First-principles data

hydroxylated monoclinic HfO2(-111), with 2.3 terminal OH and 2.3 bridging OH per nm², band of the antisymmetric Hf-O stretch of O bonded to two Hf (mixed with the antisymmetric Hf-O stretch of O bonded to three Hf; one mode per cell) at the reacting site after the step O-H* + O-HfCl3* → (O)2HfCl2* + HCl (earlier: HfCl4 binds at O-H and loses Cl as HCl), 1.3 nm² cell by rev-vdW-DF2 (remark: not checked against measurements; the product may have lower forms) → integrated IR absorption intensity per cell, polarised along the surface normal 160 km/mol
Co at the Σ11 (113)[1-10] symmetric tilt grain boundary in fcc Cu, replacing Cu, 3.14 solute atoms per nm² by DFT (LDA) (remark: the solute's site lies off the boundary plane) → magnetic moment at the Co solute site 1.02 μB